Simulation summary

We ran r²SCAN+rVV10 on wurtzite Al0.67Sc0.33N with As on 2.08% of the anion sites (stress-free, one quasi-random Al32Sc16N47As cell) and found that its v<sub>L</sub> along c at constant D is 8.80 km/s.

When a Ga atom (bonded to 4 O; 2.47 Å from the defect) at an O vacancy holding two H (charge 0; as two H on metals; the missing O was bonded to 1 In, 1 Ga and 2 Zn; nearest metals In at 1.9 Å, Ga at 2.0 Å, Zn at 2.1 Å, Zn at 2.2 Å and Zn at 3.6 Å) in amorphous In-Ga-Zn-O (In:Ga:Zn = 2:1:1) is calculated with DFT-r2SCAN (remark: not checked against measurements; a learned potential made the glass; with the core hole its sign may differ), the initial-state Ga 1s core-level binding energy shift relative to the Ga average in the defect-free film is 0.20 eV and the initial-state gallium 1s core-electron binding energy minus that of the same atom without the defect is 0.30 eV.